Simulation summary

1. BaCo2GeAs [#107]: DFT (r2SCAN) formation energy -0.48 eV per atom